Task: estimate the r2SCAN+rVV10, against HSE06's band edges result for the point defect Tl<sub>Cd</sub> in ordered Mg<sub>0.8</sub>Cd<sub>0.2</sub>Se [P3m1, no. 156].
Answer: donor depth below E<sub>c</sub> 1.10 eV, defect acceptor level above the valence band edge 1.61 eV, depth of the deepest CTL from the closest band edge 1.10 eV, defect emission peak energy 1.07 eV and classical barrier for nonradiative carrier capture 0.64 eV

Task: estimate the r2SCAN, against HSE06's band edges result for the point defect Ti<sub>Bi</sub> in Ba<sub>2</sub>ErBiO<sub>6</sub> [C2/m, no. 12] (remark: 4f levels left out).
Answer: donor depth below E<sub>c</sub> 2.43 eV, defect acceptor level above the valence band edge 1.24 eV and depth of the deepest CTL from the closest band edge 1.24 eV